Calculated properties

non-crystalline InGaZnO4, O atom (bonded to 4 Zn; 3.06 Å from the defect) at an O vacancy (charge +2; the missing O was bonded to 1 In, 1 Ga and 1 Zn; nearest metals Zn at 2.3 Å, In at 2.6 Å, Ga at 2.7 Å, Zn at 3.2 Å and In at 3.4 Å) by LAK on r2SCAN geometries (remark: such values missed their lab check; a learned potential made the glass) → NQCC C_Q for ¹⁷O -2.42 MHz